| compound | space group | theory | hole mass (along a) [m_e] | hole mass (along c) [m_e] |
|---|---|---|---|---|
| RbBCl<sub>3</sub> | Pnnm | r2SCAN+rVV10 | 1.8 | 8.7 |